DFT results

Formula & Functional & Remark & Result \\
\hline
amorphous Co-Fe-Zr (44 at.% Fe and 12 at.% Zr, balance Co) & r2SCAN & a learned potential made the glass & material density 7.981 g cm⁻³; mean coordination number (MCN) 12.6; mean bond distance 2.632 Å; energy of formation ΔEf 0.00823 eV/atom \\
amorphous Si26.8B8.5O61.5N3.2 & r²SCAN+rVV10 & a learned potential made the glass & material density 2.206 g cm⁻³; Young's modulus (Y) 58.9 GPa; mean cationic coordination number ⟨CN⟩ 3.74; mean bond distance 1.579 Å; energy of formation ΔEf -2.75 eV/atom \\
amorphous Zn60Ge23Hf17 oxide & r²SCAN+rVV10 & a learned potential made the glass & material density 6.165 g cm⁻³; Young's modulus (Y) 103 GPa; mean cationic coordination number ⟨CN⟩ 4.65; mean bond distance 1.968 Å; energy of formation ΔEf -2.08 eV/atom \\
amorphous Fe-B-Co (13 at.% B and 6 at.% Co, balance Fe) & r2SCAN & a learned potential made the glass & material density 7.540 g cm⁻³; mean coordination number (MCN) 12.4; mean bond distance 2.508 Å; energy of formation ΔEf 0.0582 eV/atom \\
amorphous Ca-La-Zr (24 at.% La and 20 at.% Zr, balance Ca) & r2SCAN & a learned potential made the glass & material density 3.257 g cm⁻³; mean coordination number (MCN) 12.2; mean bond distance 3.750 Å; energy of formation ΔEf 0.168 eV/atom \\
amorphous Si21Se52Te27 & r²SCAN+rVV10 & a learned potential made the glass & material density 4.157 g cm⁻³; Young's modulus (Y) 14.2 GPa; mean coordination number (MCN) 2.45; mean bond distance 2.417 Å; energy of formation ΔEf -0.202 eV/atom \\
amorphous Fe7YB2 & r2SCAN & a learned potential made the glass & material density 6.722 g cm⁻³; mean coordination number (MCN) 11.7; mean bond distance 2.561 Å; energy of formation ΔEf 0.0177 eV/atom \\
amorphous In20Ge10As6Se64 & r²SCAN+rVV10 & a learned potential made the glass & material density 4.942 g cm⁻³; Young's modulus (Y) 24.4 GPa; mean coordination number (MCN) 3.09; mean bond distance 2.565 Å; energy of formation ΔEf -0.348 eV/atom \\
amorphous Si27.8B7.9Al5.8O23.4N35.1 & r²SCAN+rVV10 & a learned potential made the glass & material density 2.667 g cm⁻³; Young's modulus (Y) 159 GPa; mean cationic coordination number ⟨CN⟩ 3.84; mean bond distance 1.687 Å; energy of formation ΔEf -1.71 eV/atom \\
amorphous Cu-La-Mg (23 at.% La and 13 at.% Mg, balance Cu) & r2SCAN & a learned potential made the glass & material density 6.697 g cm⁻³; mean bond distance 2.925 Å; energy of formation ΔEf -0.0745 eV/atom \\
amorphous Si-Al-O (cation ratio Si:Al = 86:14) & r²SCAN+rVV10 & a learned potential made the glass & material density 2.329 g cm⁻³; Young's modulus (Y) 74.4 GPa; mean cationic coordination number ⟨CN⟩ 4.01; mean bond distance 1.635 Å; energy of formation ΔEf -2.98 eV/atom \\
amorphous Ca-Ti-La (20 at.% Ti and 12 at.% La, balance Ca) & r2SCAN & a learned potential made the glass & material density 2.370 g cm⁻³; mean coordination number (MCN) 12.1; mean bond distance 3.728 Å; energy of formation ΔEf 0.194 eV/atom \\
amorphous Fe-P-Co-Ni (17 at.% P, 14 at.% Co and 7 at.% Ni, balance Fe) & r2SCAN & a learned potential made the glass & material density 7.433 g cm⁻³; mean coordination number (MCN) 12.4; mean bond distance 2.548 Å; energy of formation ΔEf -0.0959 eV/atom \\
amorphous tantalum lanthanum oxide (Ta0.73La0.27O2.23) & r²SCAN+rVV10 & a learned potential made the glass & material density 7.248 g cm⁻³; Young's modulus (Y) 82.2 GPa; mean cationic coordination number ⟨CN⟩ 6.14; mean bond distance 2.142 Å; energy of formation ΔEf -3.24 eV/atom \\
amorphous Te-Ge-Sn (11 at.% Ge and 9 at.% Sn, balance Te) & r²SCAN+rVV10 & a learned potential made the glass & material density 5.660 g cm⁻³; Young's modulus (Y) 21.1 GPa; mean coordination number (MCN) 2.65; mean bond distance 2.828 Å; energy of formation ΔEf 0.0430 eV/atom \\
amorphous Ni-W-B-P (35 at.% W, 15 at.% B and 8 at.% P, balance Ni) & r2SCAN & a learned potential made the glass & material density 12.96 g cm⁻³; mean coordination number (MCN) 11.7; mean bond distance 2.547 Å; energy of formation ΔEf -0.0170 eV/atom \\